Compound; Space group; Functional; Result
Ca2ZnAsP; #36; r²SCAN; "hole eff. mass (a direction) 0.23 mₑ; m_h* (∥ b) 1.1 mₑ; c-axis hole effective mass 1.4 mₑ"
BaCrThN4; #11; r²SCAN; "hole effective mass along a direction 4° from [101] 1.3 mₑ; m_h* (∥ b) 1.7 mₑ; hole effective mass along a direction 10° from [10−1] 15 mₑ"
C4H7O3N; Pc; r²SCAN+rVV10; "m_h* (∥ b) 8.1 mₑ; hole eff. mass (a direction) 13 mₑ"
La5GaSe8; #82; r²SCAN+rVV10; "in-plane (ab) hole effective mass 0.58 mₑ; c-axis hole effective mass 3.6 mₑ"